Task: estimate the r2SCAN+rVV10 result for orthorhombic sodium hafnium chloride Na2HfCl6 (space group #19).
Answer: mean atomic volume 25.5 A^3/atom